DFT results

1. CsRbCd2P2 (P4mm), +1.6% biaxial strain in the (001) plane: PET-MAD-S 1.6+D3(BJ) (machine-learned potential) E_strain 2.611 meV per atom, mean in-plane stress (negative in compression) 0.900 GPa
2. FrRuF6 (#148): HSE06 (remark: doubtful: two programs disagree under PBEsol) ΔE_f -2.27 eV per atom
3. ZrIrSb (#216): PBEsol atomic volume 20.8 Å³/atom
4. Hg2Zn3S2Te3 (R3m): r²SCAN calculated bandgap 0.00 eV
5. Sr3AsBr3 (#221): HISS K_0 32 GPa
6. Mg3Pd2AuGa3 (#189): PBEsol second-order elastic constant C33 100.2 GPa, second-order elastic constant C44 44.44 GPa, Poisson's ratio (Voigt–Reuss–Hill average) 0.317, v_L (polycrystal) 4.369 km s⁻¹, polycrystalline transverse sound velocity 2.261 km s⁻¹, Debye temperature from elastic constants 295.5 K
7. TiMn2Ga (Fm-3m), +1.2% biaxial strain in the (001) plane: r²SCAN (remark: doubtful; without LO-TO splitting) top zone-centre optical mode 242 1/cm
8. Ga5Al3Sb2As6 (#38): HSE06 highest zone-center phonon frequency of the computed cell 371.1 1/cm, E_mix (ref. Ga5Al3Sb8 and Ga5Al3As8, both Amm2) 17.10 meV per atom
9. Cd4Zn3S6Se (R3m), +1% biaxial strain in the (0001) plane: PBEsol atomic volume 23.0 Å³/atom
10. CsBC (P-6m2): PET-OMAD-S (machine-learned potential) frequency of the lowest Γ-point optical mode (negative values denote imaginary frequencies) 151.3 1/cm
11. Ta4AlW5 (#123), +0.5% (001) biaxial strain: r²SCAN frequency of the lowest Γ-point optical mode (negative values denote imaginary frequencies) 45.79 1/cm
12. Pd2Ni3Sn2 (#166): MACE-MPA-0 (machine-learned potential) ΔE_f -0.25 eV per atom
13. Fe3Pt3Sb2As (P-6): PBEsol+DMFT calculated bandgap 0.00 eV
14. LaNiPdAs2 (#119), +1.5% (110) biaxial strain: PBEsol atomic volume 18.2 Å³/atom
15. RhNiCd2 (#123): HSE06 K_0 135 GPa
16. CdZn4SSe4 (I-4m2): HSE06 calculated smallest valence-to-conduction band gap at the same k-point 2.159 eV
17. MgCdS2 (#156): PBEsol on HSE06 bands + spin-orbit coupling in-plane (ab) hole mobility at room temperature 22.23 cm2/V·s, c-axis μ_p at room temperature 6.926 cm2/V·s, longitudinal hole mobility μ_h (along the stress, T = 300 K) 22.23 cm2/V·s, 300 K mobility of holes averaged over directions perpendicular to the stress 14.58 cm2/V·s
18. Sc4InN5 (I4/m): PBEsol frequency of the lowest Γ-point optical mode (negative values denote imaginary frequencies) 166.0 1/cm, ⟨ε_∞⟩ 10.03, lattice thermal conductivity at room temperature, averaged over x, y and z 13.83 W/m-K, κ_L perpendicular to c at room temperature 13.34 W/m-K, lattice thermal conductivity in the c direction at room temperature 14.82 W/m-K, mean phonon thermal conductivity κ_ph at room temperature, excluding phonon-isotope scattering 13.85 W/m-K
19. TiRhPtIn (#119): PBEsol atomic volume 15.6 Å³/atom
20. Cs2Ag2SeTe (P-6m2): AM05 ΔE_f -0.67 eV per atom
21. LaCuO3 (#40): PBEsol frequency of the lowest Γ-point optical mode (negative values denote imaginary frequencies) 108.8 1/cm
22. YAsO3 (R3m): LAK CBM effective mass 0.85 m_0
23. K4CdP2 (#166): HSE06@PBE calculated bandgap 1.52 eV
24. BSe (R-3m), +1% biaxial strain in the (0001) plane: HSE06+D3(BJ) calculated smallest valence-to-conduction band gap at the same k-point 3.851 eV
25. Rb2NaInBr4 (#10): rev-vdW-DF2 (remark: doubtful: it includes the strain energy of another functional's geometry) ΔE_f -1.69 eV per atom
26. KNa2InCl6 (#148): r²SCAN atomic volume 28.0 Å³/atom
27. CoPtCu10 (#12): r2SCAN+rVV10 atomic volume 11.7 Å³/atom
28. ScInS3 (#11): LDA atomic volume 23.6 Å³/atom
29. Ca4MgZnO6 (#12): r²SCAN ⟨ε_∞⟩ 3.692, n_∞ (orientational average) 1.921
30. RbCu2VS4 (#40), [100], [010] shear strain component = +2.25%: r²SCAN (remark: without LO-TO splitting) top zone-centre optical mode 484 1/cm
31. MnAu5 (#65): WC magnetization M 0.72 μB per atom
32. ZnSb2 (#98): PET-OMat-S (machine-learned potential) ΔE_f 0.04 eV per atom